With LAK on r2SCAN geometries, we obtain for a Zn atom (bonded to 4 O; 2.62 Å from the defect) at interstitial H (charge -1; as a hydroxyl; nearest metals In at 2.5 Å, Ga at 2.5 Å, Ga at 2.6 Å, Zn at 2.6 Å and In at 3.1 Å) in low-density a-InGaZnO4 (ρ = 5.53 g/cm³) (remark: such values missed their lab check; a learned potential made the glass; metals trap two of the electrons, and in HSE06 such forms are almost never as stable as charge +1; includes a lasting rearrangement of the glass) a quadrupole coupling C_Q of ⁶⁷Zn of 25.1 MHz.